Calculated properties

Formula & System & Method & Remark & Result \\
\hline
a-Ta2O5 (4.7 OH/nm²) & Ti atom (in C9H21O3Ti; bonded to 3 O, and to 3 O of the surface) of the adsorbed product of the step O-H* + Ti(OiPr)4 → O-Ti(OiPr)3* + iPrOH, adsorbate coverage of 0.79 per nm² & r²SCAN+rVV10 & one small patch, and a learned potential made the glass; the surface is metastable, as it has a lower form; the product may have lower forms & shortest Ti-O bond distance 1.82 Å; Ti-O bond length (max) 1.85 Å; shortest Ti–O bond length to the surface 2.13 Å; maximum Ti–O bond distance to the substrate 2.23 Å; height z (z = 0 at the top heavy atom of the adsorbate-free surface) -0.5 Å \\
bare rutile TiO2(110) & surface Ti atom (bonded to 5 O, and to O of the adsorbate; 1.3 Å below the adsorbate-free surface's top heavy atom; one of 2 alike) beside reacted HCOOH (split into CHO2 (on Ti) and H (on O)), coverage 0.87 per nm² & r²SCAN+rVV10 & other products may be lower & shortest Ti-O bond distance 1.93 Å; Ti-O bond length (max) 1.96 Å; Ti–O bond length to the adsorbate 2.06 Å \\